Computed values

sapphire (alumina), C–vacancy complex (C_Al–V_Al), charge 0, spin 1, about C1 symmetry, nucleus: O with 3 Al at 1.87 to 1.94 Å, 9.36 Å from the atom with the most spin by r²SCAN on HSE06 geometries (remark: the ground state is unsure; in a test radical the isotropic part was over 25% off the all-electron value) -> isotropic ¹⁷O hyperfine coupling a -43.8 MHz, axial ¹⁷O hyperfine coupling b (A∥ = a + 2b) -53.2 MHz
monoclinic HfO2 (space group P21/c), S on O's site next to Si on Hf's site, charge -1, spin 1/2, on the O site with 4 Hf at a mean 2.20 Å, about C1 symmetry, nucleus: O with 3 Hf at 2.04 to 2.18 Å, 4.84 Å from the atom with the most spin by r²SCAN on HSE06 geometries (remark: this charge is never the stable one; in a test radical the isotropic part was over 25% off the all-electron value) -> isotropic ¹⁷O hyperfine coupling a -11.1 MHz, axial ¹⁷O hyperfine coupling b (A∥ = a + 2b) -2.69 MHz
baddeleyite (zirconia), Cl–Nb complex (Cl_O–Nb_Zr), charge 0, spin 1, on the O site with 3 Zr at a mean 2.09 Å, about C1 symmetry, nucleus: O with 2 Zr at 2.04 to 2.08 Å and 1 Nb at 2.16 Å, 2.16 Å from the atom with the most spin by hybrid DFT (HSE06) -> isotropic ¹⁷O hyperfine coupling a 2.44 MHz, axial ¹⁷O hyperfine coupling b (A∥ = a + 2b) -1.40 MHz, quadrupole coupling eQVzz/h of ¹⁷O -1.91 MHz, field-gradient asymmetry η 0.59, net spin on the atom (in its Voronoi cell) 0.057 electrons, net s spin on the atom (in its PAW sphere) -0.001 electrons
magnesium oxide, F–Ti complex (F_O–Ti_Mg), charge 0, spin 3/2, about Cs symmetry, nucleus: O with 6 Mg at 2.10 to 2.13 Å, 3.58 Å from the atom with the most spin, mean of 2 alike by DD-PBE0 on HSE06 geometries -> isotropic ¹⁷O hyperfine coupling a -3.75 MHz, axial ¹⁷O hyperfine coupling b (A∥ = a + 2b) -0.47 MHz, quadrupole coupling eQVzz/h of ¹⁷O 0.40 MHz, net spin on the atom (in its Voronoi cell) 0.009 electrons
beta-gallium oxide, C–Fe complex (C_O–Fe_Ga), charge +3, spin 2, on the Ga site with 6 O at a mean 2.00 Å and the O site with 3 Ga at a mean 1.87 Å, about Cs symmetry, nucleus: O with 1 C at 1.29 Å and 1 Ga at 1.96 Å, 2.71 Å from the atom with the most spin, mean of 2 alike by DD-PBE0 on HSE06 geometries -> isotropic ¹⁷O hyperfine coupling a -2.78 MHz, axial ¹⁷O hyperfine coupling b (A∥ = a + 2b) -1.28 MHz, net spin on the atom (in its Voronoi cell) 0.022 electrons
cubic indium oxide, Mo–F complex (Mo_In–F_i), charge +1, spin 1/2, on the In site with 6 O at a mean 2.19 Å, about C1 symmetry, nucleus: O with 1 Mo at 1.94 Å and 3 In at 2.27 to 2.31 Å, 1.94 Å from the atom with the most spin by hybrid DFT (HSE06) -> isotropic ¹⁷O hyperfine coupling a -1.13 MHz, axial ¹⁷O hyperfine coupling b (A∥ = a + 2b) -7.73 MHz, quadrupole coupling eQVzz/h of ¹⁷O 2.86 MHz, field-gradient asymmetry η 0.07, net spin on the atom (in its Voronoi cell) 0.045 electrons, net p spin on the atom (in its PAW sphere) 0.019 electrons
HZO (space group Pc), N–N complex (N_O–N_O), polar orthorhombic phase, Hf and Zr in alternate (001) planes, charge +3, spin 1/2, on the O site with 2 Hf and 1 Zr at a mean 2.11 Å and the O site with 2 Hf and 2 Zr at a mean 2.19 Å, about C1 symmetry, nucleus: O with 2 Hf at 2.04 to 2.15 Å and 1 Zr at 2.18 Å, 2.61 Å from the atom with the most spin by r²SCAN on HSE06 geometries (remark: in a test radical the isotropic part was over 25% off the all-electron value) -> isotropic ¹⁷O hyperfine coupling a -11.5 MHz, axial ¹⁷O hyperfine coupling b (A∥ = a + 2b) -4.43 MHz
cubic Y2O3 (space group Ia-3), Sb on Y's site, charge -3, spin 1/2, on the Y site with 6 O at a mean 2.28 Å, about C2 symmetry, nucleus: O with 3 Y at 2.12 to 2.19 Å, 3.32 Å from the atom with the most spin, mean of 2 alike by DD-PBE0 on HSE06 geometries (remark: this charge is never the stable one) -> isotropic ¹⁷O hyperfine coupling a -3.63 MHz, axial ¹⁷O hyperfine coupling b (A∥ = a + 2b) -0.86 MHz, net spin on the atom (in its Voronoi cell) 0.008 electrons
zircon-type hafnium silicate, P–Y complex (P_Si–Y_Hf), charge +1, spin 1/2, about Cs symmetry, nucleus: O with 1 Si at 1.60 Å and 2 Hf at 2.13 to 2.29 Å, 2.67 Å from the atom with the most spin, mean of 2 alike by DD-PBE0 on HSE06 geometries -> isotropic ¹⁷O hyperfine coupling a -3.02 MHz, axial ¹⁷O hyperfine coupling b (A∥ = a + 2b) -9.33 MHz, net spin on the atom (in its Voronoi cell) 0.051 electrons
tetragonal strontium titanate (space group I4/mcm), Cr-on-Ti substitution (Cr_Ti), charge 0, spin 1, about C1 symmetry, nucleus: O with 1 Ti at 1.90 Å, 1 Cr at 1.99 Å and 3 Sr at 2.68 to 2.77 Å, 1.99 Å from the atom with the most spin by r²SCAN on HSE06 geometries (remark: some of the distortion may be the host's own; in a test radical the isotropic part was over 25% off the all-electron value) -> isotropic ¹⁷O hyperfine coupling a 0.82 MHz, axial ¹⁷O hyperfine coupling b (A∥ = a + 2b) -1.71 MHz
α-quartz germanium dioxide (space group P3121), F–vacancy complex (F_O–V_Ge), charge 0, spin 1/2, about C1 symmetry, nucleus: O with 1 Ge at 1.77 Å, with the most spin by hybrid DFT (HSE06) -> isotropic ¹⁷O hyperfine coupling a -36.6 MHz, axial ¹⁷O hyperfine coupling b (A∥ = a + 2b) -138 MHz, quadrupole coupling eQVzz/h of ¹⁷O -14.8 MHz, field-gradient asymmetry η 0.87, net spin on the atom (in its Voronoi cell) 0.958 electrons, net s spin on the atom (in its PAW sphere) 0.012 electrons
alpha-quartz SiO2 (space group P3221), Ge on Si's site next to interstitial Cu, charge +2, spin 1/2, about C1 symmetry, nucleus: O with 1 Si at 1.68 Å, 1 Ge at 1.81 Å and 1 Cu at 1.88 Å, 1.88 Å from the atom with the most spin by hybrid DFT (HSE06) -> isotropic ¹⁷O hyperfine coupling a -32.0 MHz, axial ¹⁷O hyperfine coupling b (A∥ = a + 2b) -11.3 MHz, quadrupole coupling eQVzz/h of ¹⁷O 5.81 MHz, field-gradient asymmetry η 0.65, net spin on the atom (in its Voronoi cell) 0.058 electrons, net s spin on the atom (in its PAW sphere) 0.004 electrons